r²SCAN+rVV10 predicts that Cd₂MgSeTe₂ in P3m1, #156 has an average electron effective mass of 0.12 m_e.